1. Rh on Rh(100), at 620 K and 0.5 ML/s: VASP (PBE) terrace diffusion barrier 0.800 eV, activation barrier for downward interlayer transport 1.03 eV, log10(island count per cm2) 12.34, uncovered seed fraction at 1 ML 27.9 %, proportion of atoms entering the seed by place exchange 0.0 %
2. Cu deposited on Rh(100) at 280 K and 0.001 ML/s: VASP (PBE) terrace diffusion barrier 0.561 eV, activation barrier for downward interlayer transport 0.402 eV, log10(island count per cm2) 12.72, uncovered seed fraction at 1 ML 7.89 %, proportion of atoms entering the seed by place exchange 0.0 %
3. Pd on Pd(100), at 390 K and 0.3 ML/s: VASP (PBE) terrace diffusion barrier 0.737 eV, activation barrier for downward interlayer transport 0.901 eV, log10(island count per cm2) 12.94, uncovered seed fraction at 1 ML 29.8 %, proportion of atoms entering the seed by place exchange 0.0 %
4. Cu/Pd(100) system at a strain of −2%, a growth temperature of 300 K and a deposition flux of 0.02 monolayers/s: VASP (PBE) terrace diffusion barrier 0.631 eV, activation barrier for downward interlayer transport 0.490 eV, log10(island count per cm2) 13.07, uncovered seed fraction at 1 ML 1.81 %, proportion of atoms entering the seed by place exchange 0.0 %
5. Au/Pd(100) system at a strain of +2%, a growth temperature of 330 K and a deposition flux of 0.05 monolayers/s: VASP (PBE) terrace diffusion barrier 0.644 eV, activation barrier for downward interlayer transport 0.518 eV, log10(island count per cm2) 12.81, uncovered seed fraction at 1 ML 3.81 %, proportion of atoms entering the seed by place exchange 0.2 %
6. +2%-strained Cu(100) surface at 308 K under an incident Cu flux of 0.001 ML/s: DFT-PBE terrace diffusion barrier 0.589 eV, activation barrier for downward interlayer transport 0.601 eV
7. +2%-strained Ag(100) surface at 425 K under an incident Ag flux of 100 ML/s: VASP (PBE) terrace diffusion barrier 0.470 eV, activation barrier for downward interlayer transport 0.600 eV, log10(island count per cm2) 12.46, uncovered seed fraction at 1 ML 13.1 %, proportion of atoms entering the seed by place exchange 0.0 %
8. Pd on Rh(100), at 660 K and 100 ML/s: VASP (PBE) terrace diffusion barrier 0.694 eV, log10(island count per cm2) 12.46, uncovered seed fraction at 1 ML 5.16 %, proportion of atoms entering the seed by place exchange 0.0 %
9. −2%-strained Al(100) surface at 280 K under an incident Al flux of 0.5 ML/s: VASP (PBE) terrace diffusion barrier 0.418 eV, activation barrier for downward interlayer transport 0.279 eV, log10(island count per cm2) 12.71, uncovered seed fraction at 1 ML 2.63 %, proportion of atoms entering the seed by place exchange 0.0 %